First-principles data

PBEsol+D3(BJ) gives the (010) face of disilver selenide (space group Pnma, No. 62) (9.6 Å thick) (remark: doubtful: it includes the strain energy of another functional's geometry) a surface energy of 0.64 J/m2. SG4 gives a neutral Pd_Sc center in Sc₂Pd₈Te (space group P4/mmm, No. 123) (33-atom simulation cell) a density of states within about 0.4 eV of the Fermi level of 0.500 states/eV per atom. PBEsol predicts that Zn3HgS3Te (space group Amm2) (remark: doubtful: the gap is so narrow that the bands may be inverted) has an electron effective mass of 0.08 m_e. rVV10 gives an atomically thin sheet of ordered HfS₁.₇₅Se₀.₂₅ (space group Cm, No. 8) (1L) a cleavage energy of 0.37 J/m2. PBEsol predicts that the (100) face of Mn₅Co₂ (space group C2/c, No. 15) (10.7 Å thick) (remark: doubtful) has a work function of 4.05 eV. rVV10 gives an Al_S center (3-fold site) in Sb₂AsS₂ (space group C2/m, No. 12) (5% Al substitution) a lattice constant a of 11.10 Å, a lattice constant b of 4.060 Å, a lattice constant c of 12.72 Å, a mean distance from the doped site to its 3 nearest neighbours of 2.777 Å and a change in volume per atom of 0.558 %. HSE12s gives Hf₆GaBi₂ (space group P6̄2m, No. 189) a volume of 22.1 Å³/atom. r2SCAN gives the (010) face of ordered Sr₀.₂Ca₀.₈S (space group C2/m, No. 12) (8.1 Å thick) a calculated band gap of 2.77 eV. SOGGA predicts that Na substituting for Sc in B1 ScS (1 in 16) has a density of states within about 0.4 eV of the Fermi level of 0.472 states/eV per atom. PBEsol predicts that Cs₂SnHg₂Te₄ (space group C2/m, No. 12) has a shear modulus (Hill average) of 11.71 GPa, a Young's modulus (Hill average) of 29.67 GPa, a Poisson's ratio (Hill average) of 0.266, a longitudinal speed of sound in a polycrystal of 2.375 km/s and a transverse speed of sound in a polycrystal of 1.340 km/s. HSE06 predicts that P substituting for O (site 2 of 3) in clinopyroxene MgGeO3 (space group C2/c) (1 in 24) has a lattice constant a of 9.682 Å, a lattice constant b of 9.163 Å, a lattice constant c of 5.216 Å, a mean distance from the doped site to its nearest neighbour of 2.136 Å and a change in volume per atom of 3.947 %. HSE06 predicts that a film with its surfaces parallel to the (110) planes of Fe₄Ir (~9 Å slab cut parallel to {310} of the cubic parent structure, with Mn occupying the outermost Fe sites) has a calculated band gap of 0.00 eV.